formula	symmetry	case	functional	remark	result
reaction Al(acac)(CH3)2* → Al(acac)(CH3)* + CH3* on Rh(211)	-	acac: acetylacetonate	RPBE//rev-vdW-DF2	an earlier saddle may be higher	apparent activation barrier, referenced to the gas-phase reactant 0.24 eV
wurtzite AlN	P63mc	W on Al's site, charge +3, no free-carrier scattering, 1e20 defects/cm³	HSE06 (partly with r2SCAN force constants) + T-matrix and Boltzmann transport	the same calculation in r2SCAN missed its lab check on dopants that give free carriers; the defect's scattering is probably a little low	κ<sub>lat</sub> perpendicular to c at 300 K 86.3 W/mK; phonon thermal conductivity parallel to the c-axis at T = 300 K 88.2 W/mK
β-Si<sub>3</sub>N<sub>4</sub>(0001) terminated with 6.0 NH<sub>2</sub>/nm² and 6.0 NH/nm²	-	etch step (*N)2(*NH)Si(NH2) + HF(g) + HF(g) → (*N)2(*NH)SiF + HF(g) + NH3(g) (HF replacing NH2, with a second HF as the proton's relay), surface unit cell of 1.50 nm²	ωB97M-V//r2SCAN+rVV10 with a CCSD(T) cluster correction	r2SCAN+rVV10 missed its lab check on barriers; a higher saddle may lie on the way; the saddle covers only a later part of the step	E<sub>a</sub> (relative to an intermediate) 1.15 eV; transition-state energy relative to the separated reactants -0.15 eV
thermal ALD cycle Mo(C<sub>6</sub>H<sub>6</sub>)(CO)<sub>3</sub> / purge / O<sub>3</sub> / purge for Mo on Mo(110)	-	doses: 10 Pa for 2 s then 100 Pa for 10 s, with 5 s purges	a mean-field microkinetic model on RPBE//rev-vdW-DF2 (worse than guessing on published processes)	this model missed its lab check; the model has no sink for the precursor's carbon, so any that stays limits growth; saturation is unsure, as dense layers rebuild the surface; unlimited, CVD-like growth from an endless supply of gas, with solid Mo2C favoured; the precursor alone deposits more if its residues can form a compound	net growth per cycle (GPC) of Mo at 300 °C 630 atoms/nm²; net growth per cycle (GPC) of Mo at 400 °C 120 atoms/nm²
H<sub>3</sub>O⁺-assisted hydrolysis of SiF<sub>3</sub>–CH<sub>3</sub> (a cluster mimicking low-k organosilica) at the Si–C bond in water	-	explicit solvation by 2 further H2O, 1 mol dm⁻³ etchant, by an associative mechanism	r2SCAN-D4/SMD//B3LYP-D4	this method missed its lab check; the change with temperature is unreliable; probably too high, as the hydronium must stay beside the bond	log10 of the pseudo-first-order Eyring rate constant per bond in s⁻¹ at 80 °C and 1 mol/L etchant -13.4; log10 of the pseudo-first-order Eyring rate constant per bond in s⁻¹ at 160 °C and 1 mol/L etchant -10.1
one In atom on a free-standing pristine MoTe<sub>2</sub> monolayer with the trigonal prismatic 1H structure	-	-	r2SCAN+rVV10	not checked against measurements	energy barrier for passing through the monolayer from the landing site 2.99 eV
InGaZnO<sub>4</sub> (amorphous, low density, 5.24 g/cm³)	-	O atom (bonded to 1 In, 1 Ga and 2 Zn at 1.90 to 2.19 Å), undefected host, quenched structure no. 5	LAK on r2SCAN geometries	such values missed their lab check; a learned potential made the glass; the sign means little, as η is near 1	oxygen-17 quadrupolar coupling C_Q -2.97 MHz
amorphous oxide with a metal composition of In:Ga:Zn = 1:2:1	-	Zn atom (bonded to 5 O; 2.67 Å from the defect) at interstitial H (charge +1; as a hydroxyl; nearest metals Ga at 2.4 Å, Zn at 2.7 Å, In at 2.7 Å, Ga at 2.8 Å and In at 3.0 Å)	r²SCAN	not checked against measurements; a learned potential made the glass; without the cell's charged background, about 0.2 eV higher per unit of positive charge; with the core hole its sign may differ	initial-state contribution to the Zn 1s binding energy shift from the average over Zn atoms in the defect-free film -0.18 eV; ΔE<sub>B</sub>(Zn 1s, initial state) with respect to the same site in the defect-free cell 0.38 eV
the reactant complex of the gas-phase ligand exchange IrF6 + AlH(CH3)2 → IrHF5 + Al(CH3)2F	-	quartet	ωB97X-D3(BJ)	-	Al–F distance (bond formed in the reaction) 1.88 Å; Mayer bond index of the Al-F bond that the reaction creates 0.54
Si<sub>22</sub>C<sub>22</sub>O<sub>33</sub>H<sub>66</sub> supercell representing low-k OSG (SiCOH) with one terminal methyl per Si	-	reaction Si-O + H2 → Si-H + H-O of one molecule with one Si-O bond, lowest of all such bonds tested	r2SCAN+rVV10	barely checked against measurements; the glass is a bond-switching model; probably about 0.2 eV too low, to judge by coupled cluster on molecules	transition-state energy relative to the gas-phase molecule and pristine glass 2.45 eV
B3 AlAs	-	W<sub>Al</sub> center	DD-RSH-CAM	-	zero-phonon line for hole capture in charge state 0 1.39 eV; relaxation energy for hole capture in charge state 0 0.23 eV; mean phonon energy ħω for hole capture at q = 0 34 meV; HR factor S, lower limit (h⁺ capture, charge state 0) 6.6; classical NMP hole-capture barrier (initial charge state 0) 1.49 eV; luminescence band maximum for radiative capture of a hole by the defect with charge 0 1.16 eV
cyclo[C(CH2CH3)(SiI2)CHCHCHCH] adsorbed on Si-terminated CoSi2(111)	-	-	RPBE//rev-vdW-DF2	the same calculation in rev-vdW-DF2 missed its lab check; some starts fell apart, so it may be short-lived	formation energy referenced to gas-phase CH<sub>4</sub>, SiH<sub>4</sub>, HI and H<sub>2</sub> 7.36 eV
Ni<sub>2</sub>Al<sub>3</sub>	P-3m1	(11-21) surface, outer planes as cut: Ni/Al/Ni/Al at depths of 0.0/0.3/0.5/0.9 Å, axes: 4.0 × 4.0 × 4.9 Å	r2SCAN+rVV10//rev-vdW-DF2	not checked against measurements	surface energy per unit area (at mid-range chemical potentials) 2.86 J/m^2
4H-SiC	P63mc	P on C's site next to interstitial N, 4H polytype, charge 0, on the C site with 4 Si at 1.88 to 1.90 Å, atom: P with 4 Si at 2.13 to 2.16 Å, part of the defect	HSE06 ΔSCF on r2SCAN geometries	such values missed their lab check, which had only other elements	P 2p core-level shift with respect to P_Si in the +1 charge state -3.61 eV
Ta	Im-3m	B in an interstitial site at the coherent twin boundary with (112) twin plane, after a lateral shift from the ideal structure	r²SCAN	-	boron Bader net charge at the most energetically favourable site within the fault -1.66 e; nearest-neighbour distance of B at the lowest-energy site in the fault 2.112 Å; Bader charge on B in the bulk-like region far from the fault -1.69 e; distance between B and its closest neighboring atom, far from the fault 2.041 Å; relaxation volume Ω<sub>rel</sub> in the bulk-like region distant from the fault 10.3 Å3
monoclinic HfO2	P21/c	Ti on Hf's site, net spin 0 μB at charge 0 and 1 μB at charge -1	HSE06	such barriers missed their lab check, and real ones can be far lower	classical barrier for electron capture at charge state 0 (configuration-coordinate diagram) 0.21 eV; non-radiative electron-capture barrier by Marcus theory, starting from charge state 0 0.22 eV
Ru_W with an adjacent S vacancy in freestanding single-layer 2H-WS<sub>2</sub>	-	-	HSE06	such sites, shapes and spins missed their lab check	total magnetic moment (spin only) in charge state +1 1 μ_B; minimum Ru–S distance for defect charge +1 2.33 Å; q<sub>Bader</sub>(Ru), charge state +1 0.38 e; total magnetic moment (spin only) in charge state 0 0.0 μ_B; minimum Ru–S distance for defect charge 0 2.32 Å; q<sub>Bader</sub>(Ru), charge state 0 0.41 e
TiO<sub>2</sub>(101) (anatase, clean surface)	-	ordered monolayer of the carboxylic acid C5H10O2 (R-COOH → RCOO* + H*, R = butyl, H* on a surface anion), surface density 2.58 molecules per nm², 1 in each cell	BEEF-vdW on rev-vdW-DF2 geometries	this kind of calculation missed its lab check; such changes were mostly too negative	work function shift relative to the uncoated surface, from the vacuum potential step in the absence of band bending -1.23 eV
Al<sub>3</sub>Ti	I4/mmm	hop of a host Al atom into an adjacent Al vacancy, D0_22 phase, 2.87 Å hop of Al from Wyckoff position 2b to Wyckoff position 4d, jump vector (0, -0.5, -0.25) in fractional coordinates	LAK + a wind-force scattering model	the same calculation in r2SCAN missed its lab check; the scattering model may not suit this case; its sign is often wrong in transition metals	wind effective charge–resistivity product K for current along the hop direction (negative if the atom is pushed with the electrons) -273 μΩ cm
adsorbate-free Cu (111) facet	-	C atom (bonded to 3 H and C; one of 4 alike) of intact adsorbed SiH3(NiPr2), coverage 1.14 × 10¹⁴ cm⁻²	r2SCAN ΔSCF on r2SCAN+rVV10 geometries	not checked against measurements; at best metastable, as a reacted form is lower; the hole is probably overscreened in this small cell	C 1s XPS chemical shift vs. C bonded to 3 H and C in SiH<sub>3</sub>(NiPr<sub>2</sub>) vapor with the adsorbate-free substrate's work function added -0.91 eV; final-state relaxation component of the C 1s chemical shift referenced to C bonded to 3 H and C in the free SiH<sub>3</sub>(NiPr<sub>2</sub>) molecule after adding the work function of the surface without the adsorbate -1.91 eV
bare (0001) face of ruthenium	-	reaction [C5H14NSi]* + RuCpEt(CO)2 → Et* + [C5H14NSi]Ru(C5H5)(CO)2* (RuCpEt(CO)2 = dicarbonyl(cyclopentadienyl)(ethyl)ruthenium) at a full inhibitor layer of (dimethylamino)trimethylsilane (bound by SiMe3(NMe2) → SiC5H14N* + ½ H2; 1.9 per nm²), cell footprint 1.57 nm², gas pressure set to 10 Pa	transition-state theory on rev-vdW-DF2//r2SCAN+rVV10	not checked against measurements; from a constrained structure, not a true saddle; with estimated vibrations	lg(k/s⁻¹) for the reaction starting from the adsorbed state, 250 °C -20.3
ZrO<sub>2</sub>	P4<sub>2</sub>/nmc	tetragonal structure, in shear on (010) along [100], other stresses relaxed	r²SCAN	not checked against measurements; in r2SCAN an instability sets in before the peak	engineering shear strain at peak shear stress 19.5 %
alpha-Al<sub>2</sub>O<sub>3</sub>	-	Zr<sub>Al</sub>-H<sub>i</sub> pair, charge 0, atom: O with 3 Al at 1.85 to 1.95 Å and 1 Zr at 2.02 Å, 2.0 Å from the defect	r²SCAN	-	O Bader charge q (ground state) -1.56 e; change in O Bader charge relative to the perfect crystal 0.11 e
amorphous oxide with a metal composition of In:Ga:Zn = 2:1:1	-	O atom (neighbours In at 2.07 Å (which has 5 O), In at 2.15 Å (6 O), In at 2.17 Å (5 O)), quenched sample no. 2, free of defects, convolved with a 1 eV broadening function, energies calibrated on the observed peak of ZnO	r2SCAN with a full core hole	such values missed their lab check; a learned potential made the glass	E<sub>onset</sub> (O K-edge, σ = 0.25 Mb) 531.15 eV; center of gravity of the O K-edge absorption from 528 to 548 eV 538.12 eV; O K-edge XAS peak position (1st of 3 peaks) 533.0 eV; O K-edge absorption peak energy (2nd of 3 peaks) 538.2 eV; photon energy at the 3rd of 3 O K-edge absorption maxima 543.7 eV
orthorhombic Hf0.5Zr0.5O2 between W(001) electrodes with 6.0 more O per nm²	-	W atom (bonded to 4 O at 1.95 to 2.09 Å and 3 W at 2.67 to 3.29 Å; bonded to the added O; in the electrode's outer plane that the polarization points away from) at interstitial O (in the electrode's outer plane that the polarization points away from) in a stack	LAK ΔSCF on r2SCAN geometries	atoms' shifts narrowly missed their lab check; one small model of the interface; the stack has a lower, rebuilt form	W 4f7/2 core-level binding energy referenced to E<sub>F</sub> and calibrated against one experimental peak 32.61 eV; ΔE<sub>B</sub>(W 4f) relative to the electrode-interior average without the defect 1.57 eV
methylated amorphous SiO<sub>2</sub> with 2.8 × 10¹⁴ Si-CH<sub>3</sub>/cm² and 1.4 × 10¹⁴ OH/cm² (SiOCH model)	-	butylamine adsorbed, cell footprint 1.45 nm², gas pressure set to 10 Pa	transition-state theory on optB88-vdW//r2SCAN+rVV10	not checked against measurements; one patch of a glass that a learned potential made; the slab may have a lower form	log10 of the equilibrium fractional coverage by the intact molecule at 250 °C, ignoring reactions -2.5
CH<sub>3</sub>N(CH<sub>2</sub>)CH<sub>2</sub>CN(CH<sub>3</sub>)CH<sub>3</sub>* → CH<sub>3</sub>N(CH)CH<sub>2</sub>CN(CH<sub>3</sub>)CH<sub>3</sub>* + H* on Co(0001)	-	-	r2SCAN+rVV10//rev-vdW-DF2	the same calculation in rev-vdW-DF2 missed its lab check	intrinsic activation energy of the surface step, from the adsorbed reactant 0.49 eV
substitutional nitrogen impurity (N_O) in amorphous In-Ga-Zn-O of composition In:Ga:Zn = 1:4:1	-	O site, d(Ga–O) = 1.85, 1.91, 2.01 Å in the defect-free cell	r²SCAN	a learned potential made the glass; not checked against measurements, and a related check on crystals missed; the RPA puts such levels lower in energy; one site in one model	(+1/-1) defect level below the bottom of the conduction band 0.45 eV
first intermediate in the aqueous cleavage of the Si-O bond of SiF3-OGe(OH)3 (a cluster model of SiGe's oxide) by F⁻	-	3 further explicit waters, etchant at 1 mol/L, associative path; at this point: adduct	ωB97M-V/SMD//B3LYP-D4	-	Wiberg bond order (WBO) of the silicon–oxygen bond to the leaving group 0.71; intrinsic atomic orbital (IAO) charge on the Si center 2.04 e; leaving-oxygen IAO charge -0.99 e
V_O with 2 added F near the a-HfO<sub>2</sub>/a-InGa<sub>3</sub>Zn<sub>2</sub>O<sub>8</sub> interface	-	a-InGa<sub>3</sub>Zn<sub>2</sub>O<sub>8</sub> side of interface 1, d = 1.4 Å	HSE06	one site in one model; shallow levels aren't counted	equilibrium charge state over the entire bandgap of amorphous InGa<sub>3</sub>Zn<sub>2</sub>O<sub>8</sub> 0.00 e
the gas-phase dissociative electron attachment e⁻ + Ru(EtCp) → Ru⁻ + EtCp	-	-	B2GP-PLYP-D3(BJ)//ωB97X-D3(BJ)	not checked against measurements; an atom's spin-orbit lowering may be too small	0 K thermochemical threshold energy 2.58 eV
O vacancy with 2 Al in place of Hf and Zr beside it near the interface of orthorhombic Hf0.5Zr0.5O2(100) on amorphous SiO2	-	offset 0.3 Å from interface no. 1 toward the interior of the orthorhombic Hf<sub>0.5</sub>Zr<sub>0.5</sub>O<sub>2</sub>	HSE06	one site in one model	net spin magnetic moment in charge state -1 1 μ_B; largest atomic Hirshfeld spin population, on Si, charge state -1 0.54 μ_B